Calculated properties

Ca3SiO4(O2) in P21 (no spin) was studied in r2SCAN+rVV10, where its calculated smallest direct band-gap energy Eg,dir equals 3.63 eV.

Mg6ScHf5N12 in F222 was studied in DFT-r2SCAN, where its ΔHf equals -1.63 eV/atom.

Within DFT-r2SCAN, SmCo2P2 in P4/nmm is found to have an incompressibility of 161 GPa.

Ti2Ge2SbTe in P4/nmm was studied in DFT-r2SCAN, where its ρ_calc equals 6.72 g/cc, its E_compound − E_competing phases equals 5 meV/atom, its atomization energy per atom equals 4.19 eV/atom and its electronic DOS g(EF) equals 0.28 per eV per atom.

K2BaGeTe4 in P-421c was studied in DFT-r2SCAN, where its cell volume per atom equals 37.4 Å^3/atom.

Within HSE06 (on a learned potential's structures, which DFT didn't relax again where its forces were small, with any size correction from that potential's own relaxations, and in HSE06's lattice), rutile SnO2 in P42/mnm (ion: Cu, by: interstitial, directions: 1) (remark: here with no correction for the supercell's size) is found to have a HSE06 migration barrier of interstitial Cu along the lowest-energy path of 0.04 eV.

Li2VF6 in R-3 was studied in r2SCAN+rVV10, where its G equals 17 GPa and its E equals 44 GPa.

Interstitial H (H_{i}) in Mg31Zn8GeO40 in P4/m was studied in the study of a defect (r2SCAN, against HSE06's band edges), where its ΔEf of the defect at midgap under optimal growth conditions for its formation equals 2.68 eV.

CuInHfS4 in Imma was studied in r2SCAN+rVV10, where its net spin moment equals 0.00 μ_B/atom.

Within DFT-r2SCAN, ReNi2 in Immm is found to have a ΔHf of 0.01 eV/atom.

Within DFT-r2SCAN, a (12-32) slab of NiTe in R3m (NM calculation) is found to have a γ_surf of 0.55 J/m^2.

Within DFT-HSE06, CdSn23O36 in P1 is found to have a calculated E_gap of 2.84 eV.

Co3RuPd2 in R3m was studied in DFT-r2SCAN, where its ΔHf equals 0.10 eV/atom.

Within r2SCAN+rVV10, CsInSb in C2/m is found to have a cell volume per atom of 40.8 Å^3/atom.

Within r2SCAN, of the electrons alone, at long wavelengths, CaFe2O4-type MgAl2O4 is found to have an optical refractive index of 1.757 and an optical birefringence of 0.011. Experimentally, MgAl2O4 (spinel, Fd-3m) has a refractive index of 1.719 (ceramic, at 546 nm).

Mg2Mn2Ta2O9 in P-3c1 was studied in DFT-HSE06, where its calculated E_gap equals 4.39 eV.